interstitial oxygen in low-density amorphous InGaZnO4 (5.53 g/cm³), site mean by DFT-r2SCAN (remark: a learned potential made the glass; not checked against measurements; it may sooner change its charge at most sites; a lower hop is often missed) -> lowest single-hop barrier (charge 0, the O-O bond passes to another pair of O) 1.15 eV
monoclinic ZrO2 (space group P21/c), Ge on Zr's site next to Nb on Zr's site, charge 0, spin 1/2, about C1 symmetry, nucleus: Zr with 7 O at 2.05 to 2.28 Å, 3.65 Å from the atom with the most spin by DFT-HSE06 (remark: hardly checked against measurements for such a metal; this charge is never the stable one; the isotropic part lacks core polarization) -> ⁹¹Zr dipolar hyperfine term T (A∥ = a_iso + 2T) -1.44 MHz